First-principles data

DFT (r2SCAN) gives monoclinic ScInGa2O6 (space group Cm, no. 8) (remark: doubtful: it includes the strain energy of another functional's geometry) a formation energy of -2.49 eV per atom.
PET-OMat-S (machine-learned potential) gives monoclinic ordered Sc0.5Al0.5N (space group C2/m, no. 12) a formation energy of -1.49 eV per atom.
MACE-MPA-0 (machine-learned potential) gives tetragonal TaMoGe2Si2 (space group I41md, no. 109) a formation energy of -0.28 eV per atom.
PW91 gives trigonal Al5GaN6 (space group P31m, no. 157) (remark: doubtful: it includes the strain energy of another functional's geometry) a formation energy of -1.25 eV per atom.
PBE+D3 predicts that a 2D sheet of Sn3S2Te2Se2 (remark: doubtful: it includes the strain energy of another functional's geometry) has a formation energy of -0.22 eV per atom.
DFT (PBEsol) gives V2NbTa2C5 (space group Immm) a formation energy of -0.55 eV per atom.
Experiment gives PbS (Fm-3m) a formation enthalpy of -100 kJ/mol (298 K). DFT (PBE) predicts that galena (lead sulphide) (space group Fm-3m, no. 225) has a formation energy of -0.56 eV per atom.
SCAN gives orthorhombic CuSn4 (space group Ccce, no. 68) (remark: doubtful: it includes the strain energy of another functional's geometry) a formation energy of 0.08 eV per atom.
DFT (LDA) predicts that MgBi2O6 (space group P42/mnm) (remark: doubtful: it includes the strain energy of another functional's geometry) has a formation energy of -1.61 eV per atom.
PET-OMAD-S (machine-learned potential) gives monoclinic Hf6ZrN7 (space group C2/m, no. 12) a formation energy of -1.94 eV per atom.
DFT (PBEsol) gives trigonal Ta3Mo3Al2C4 (space group P3m1, no. 156) a formation energy of -0.45 eV per atom.
DFT (LDA) predicts that hexagonal VBC (space group P-6m2, no. 187) has a formation energy of -0.21 eV per atom.